Calculated properties

At the r²SCAN level, ScZrFe4 in F-43m shows a formation energy from the elements of -0.21 eV per atom.